Q: What does PBEsol give for CaCd3O4 (space group Pm-3m)?
A: The density of states within about 0.4 eV of the Fermi level is 0.175 states/eV per atom and the energy of mixing from CaO and CdO in the Fm-3m structure is -13.76 meV/atom.